First-principles data

At the r2SCAN level, orthorhombic CoRu6V5 (Cmmm) shows a distance between the nearest vanadium and ruthenium atoms of 2.52 Å and a distance between the nearest cobalt and ruthenium atoms of 2.60 Å.

According to r2SCAN, hexagonal B6Cr2Ta (P6/mmm) has a NN B–B separation of 1.70 Å, a distance between the nearest chromium and boron atoms of 2.35 Å and a distance between the nearest tantalum and boron atoms of 2.38 Å.

According to r2SCAN, SrCo2In5 (Immm) has a distance between the nearest cobalt and indium atoms of 2.56 Å and a distance between the nearest strontium and cobalt atoms of 3.57 Å.

According to r²SCAN+rVV10, triclinic C13H10BrN5O8 (P1) has a distance between the nearest hydrogen and nitrogen atoms of 1.02 Å, a distance between the nearest carbon and hydrogen atoms of 1.08 Å, a distance between the nearest oxygen and nitrogen atoms of 1.23 Å, a distance between the nearest carbon and oxygen atoms of 1.24 Å, a NN C–C separation of 1.37 Å and a distance between the nearest carbon and bromine atoms of 1.88 Å.

According to r²SCAN+rVV10, tetragonal AgAu3Ba2Sb4 (P-4m2) has a distance between the nearest gold and antimony atoms of 2.70 Å, a distance between the nearest silver and antimony atoms of 2.83 Å and a distance between the nearest barium and silver atoms of 3.65 Å.

At the r2SCAN level, orthorhombic CuNiRhTi (Pmmm) shows a distance between the nearest nickel and copper atoms of 2.54 Å and a distance between the nearest titanium and rhodium atoms of 2.54 Å.

According to r2SCAN, orthorhombic Ag2CaSe4Te (Imma) has a distance between the nearest silver and selenium atoms of 2.82 Å, a distance between the nearest tellurium and selenium atoms of 2.84 Å and a distance between the nearest calcium and selenium atoms of 2.92 Å.

At the r²SCAN+rVV10 level, rhombohedral AcBrMgSn (R-3m) shows a distance between the nearest magnesium and tin atoms of 2.93 Å and a distance between the nearest actinium and bromine atoms of 3.22 Å.

According to r2SCAN, Mn3Fe2 (P4132) has a NN Fe–Fe separation of 2.40 Å and a distance between the nearest manganese and iron atoms of 2.62 Å.

According to r2SCAN, monoclinic potassium sodium niobate (KNaNb2O6) (Pm) has a distance between the nearest niobium and oxygen atoms of 1.85 Å, a distance between the nearest sodium and oxygen atoms of 2.49 Å and a distance between the nearest potassium and oxygen atoms of 2.72 Å.

According to r2SCAN, monoclinic Ca8Ga2Ge (C2/m) has a distance between the nearest calcium and gallium atoms of 3.03 Å and a distance between the nearest calcium and germanium atoms of 3.11 Å.

According to r²SCAN+rVV10, SrRh4Bi12 (Im-3) has a distance between the nearest rhodium and bismuth atoms of 2.72 Å and a distance between the nearest strontium and bismuth atoms of 3.63 Å.

At the r²SCAN+rVV10 level, monoclinic Ba2InPSb (P21/m) shows a distance between the nearest indium and phosphorus atoms of 2.48 Å, a distance between the nearest indium and antimony atoms of 2.85 Å and a distance between the nearest barium and phosphorus atoms of 3.05 Å.

At the r2SCAN level, CaCu2Si2 (P4/nmm) shows a distance between the nearest copper and silicon atoms of 2.38 Å and a distance between the nearest calcium and silicon atoms of 3.06 Å.

According to r2SCAN, cubic Al2Rh (Fd-3m) has a distance between the nearest rhodium and aluminum atoms of 2.49 Å.

At the r2SCAN level, monoclinic Ba4SnZn (C2/c) shows a distance between the nearest barium and zinc atoms of 3.49 Å and a distance between the nearest barium and tin atoms of 3.63 Å.

At the r2SCAN level, orthorhombic Eu3Rh (Pnma) shows a distance between the nearest europium and rhodium atoms of 2.86 Å.

At the r²SCAN+U level, RaPuCl6 (R-3) shows a distance between the nearest plutonium and chlorine atoms of 2.61 Å and a distance between the nearest radium and chlorine atoms of 3.20 Å.

At the r2SCAN level, monoclinic Ni2PdY8 (C2/m) shows a distance between the nearest yttrium and nickel atoms of 2.67 Å and a distance between the nearest yttrium and palladium atoms of 2.99 Å.

At the r2SCAN level, CaMg3Sn2 (C2/m) shows a distance between the nearest magnesium and tin atoms of 2.77 Å and a distance between the nearest calcium and tin atoms of 3.41 Å.

According to r2SCAN, rhombohedral GdHfN2 (R-3m) has a distance between the nearest hafnium and nitrogen atoms of 2.27 Å and a distance between the nearest gadolinium and nitrogen atoms of 2.47 Å.

According to r2SCAN, orthorhombic Mg2Y3Zr2 (Cmmm) has a NN Zr–Zr separation of 2.77 Å, a distance between the nearest yttrium and zirconium atoms of 3.29 Å, a NN Mg–Mg separation of 3.35 Å and a NN Y–Y separation of 3.35 Å.

According to r2SCAN, tetragonal CuIrNi6 (P4/mmm) has a distance between the nearest nickel and copper atoms of 2.48 Å, a NN Ni–Ni separation of 2.48 Å and a distance between the nearest nickel and iridium atoms of 2.52 Å.

According to r2SCAN, Mg4Ag3Ga5 (P-1) has a NN Ga–Ga separation of 2.55 Å, a distance between the nearest silver and gallium atoms of 2.61 Å, a distance between the nearest magnesium and gallium atoms of 2.79 Å and a distance between the nearest magnesium and silver atoms of 2.81 Å.